Crystal	Space group	Case	Functional	Remark	Result
Sr4PBiO	I4mm	-	PBEsol	doubtful	εs 25.6
CuCo2Nb	Fm-3m	(001) biaxial strain, ε = +0.75%	HSE06	-	lowest optical-branch frequency at the BZ center (negative for an imaginary mode) 206.4 1/cm